{"compound": "CrTi₃Se₆S₂", "space_group": "P-3m1", "method": "r²SCAN+rVV10", "volume [Å³ per atom]": 21}
{"compound": "In₂AlN₂", "space_group": "P1", "method": "DFT-r2SCAN", "formation energy [eV per atom]": -0.6}
{"compound": "Sc₃WO₆", "space_group": "R3", "method": "r²SCAN+U", "volume [Å³ per atom]": 12}
{"compound": "GdNbSiN4", "space_group": "Cc", "method": "r²SCAN+rVV10", "magnetic moment [μB per atom]": 0.0}
{"compound": "Li₃Te₂", "space_group": "C2", "method": "DFT-r2SCAN", "magnetic moment [μB per atom]": 0.0}
{"compound": "YIn3O3", "space_group": "P21/m", "method": "DFT-r2SCAN", "magnetic moment [μB per atom]": 0.0}
{"compound": "SrZr2NbN5", "space_group": "P21/c", "method": "DFT-r2SCAN", "theoretical least direct gap [eV]": 0.96}
{"compound": "molybdenum dinitride", "space_group": "P-6m2", "method": "DFT-r2SCAN", "density [g/cm³]": 7.23, "energy above competing phases [meV/atom]": 47}
{"compound": "MnAuNbS₄", "space_group": "P3m1", "method": "r²SCAN+rVV10", "formation energy [eV per atom]": -0.9}
{"compound": "SrSb₂B₂O₇", "space_group": "R32", "method": "DFT-r2SCAN", "density [g/cm³]": 4.93, "energy above competing phases [meV/atom]": 35, "cohesive energy [eV/atom]": 5.52}
{"compound": "Mn₄Fe₄C", "space_group": "I4/mmm", "method": "DFT-r2SCAN", "largest atomic moment [μB]": 3.92, "magnetisation [T]": 0.47, "size of the spin polarisation at Fermi level [%]": 74, "lead of parallel spins over the best other order [meV per magnetic atom]": -83.3}
{"compound": "Fe₄Mo₃O₁₄", "space_group": "I-42m", "method": "r²SCAN+U", "magnetisation with spins free to turn [T]": 0.25, "lead of the lowest order, collinear or not, over parallel spins [meV per magnetic atom]": 164}
{"compound": "Pt2TeSe4", "space_group": "C2/m", "system": "no spin", "method": "r²SCAN+rVV10", "formation energy [eV per atom]": -0.4}
{"compound": "AgFe4F14", "space_group": "P21/m", "method": "r²SCAN+U", "volume [Å³ per atom]": 15}
{"compound": "(113)-oriented Li₁₅Mn₄O(PO₄)₃P₄ surface", "space_group": "P-42m", "method": "DFT-r2SCAN", "remark": "perhaps lowered by a distortion", "surface energy [J/m²]": 1.3}
{"compound": "NiAs-type barium oxide", "method": "DFT-HSE06", "theoretical band gap [eV]": 3.8, "observed": "BaO (rocksalt, Fm-3m): band gap 4.0 eV"}
{"compound": "Hg2ZnS3", "space_group": "Pc", "method": "r²SCAN+rVV10", "formation energy [eV per atom]": -0.4}
{"compound": "Ba₂Cu₂Se₃", "space_group": "Pbam", "method": "DFT-HSE06", "magnetic moment [μB per atom]": 0.0}
{"compound": "MnCo₂₀Al₂B₇", "space_group": "Fm-3m", "method": "DFT-r2SCAN", "bulk modulus [GPa]": 240}
{"compound": "La₄BiSbO₁₀", "space_group": "P2₁", "system": "no spin", "method": "r²SCAN+rVV10", "formation energy [eV per atom]": -3.0}
{"compound": "Cr₃SbO₆", "space_group": "R-3", "method": "r²SCAN+U+rVV10", "magnetic moment [μB per atom]": 0.0}
{"compound": "Ag₅(HF₂)₂F₈", "space_group": "C2/m", "method": "DFT-r2SCAN", "magnetic moment [μB per atom]": 0.0}
{"compound": "YSi₅", "space_group": "R-3m", "method": "DFT-r2SCAN", "magnetic moment [μB per atom]": 0.0}
{"compound": "Si5C2O14", "space_group": "P-4n2", "method": "PBE0", "theoretical least direct gap [eV]": 8.37, "density [g/cm³]": 2.04, "energy above competing phases [meV/atom]": 33}